Calculated properties

When the 151Eu Mössbauer spectrum of Eu5Rh2 intermetallic (#15) is calculated with r²SCAN, the mean isomer shift against EuF3 is -3.9 mm/s.

We ran r²SCAN on the 151Eu Mössbauer spectrum of Eu2NiRhIn4 intermetallic (#38) and found that its mean isomer shift against EuF3 is -7.8 mm/s.

We ran r²SCAN on the 151Eu Mössbauer spectrum of LiEu2Si3 (lithium europium silicide) (#12) and found that its mean isomer shift against EuF3 is -8.6 mm/s.

We ran r²SCAN on the 151Eu Mössbauer spectrum of Eu5Sn3H (europium tin hydride) (#140) and found that its mean isomer shift against EuF3 is -8.6 mm/s.

We ran r²SCAN on the 151Eu Mössbauer spectrum of CsEuTe3O8 (#2) and found that its mean isomer shift against EuF3 is 1.2 mm/s.

We ran r²SCAN on the 151Eu Mössbauer spectrum of Eu3O4Br (#63) and found that its mean isomer shift against EuF3 is 1.4 mm/s.

We ran r²SCAN on the 151Eu Mössbauer spectrum of triclinic EuBO3 and found that its mean isomer shift against EuF3 is 0.8 mm/s.

We ran r²SCAN on the 151Eu Mössbauer spectrum of Eu2PdSi3 (europium palladium silicide) (#191) and found that its mean isomer shift against EuF3 is -7.9 mm/s.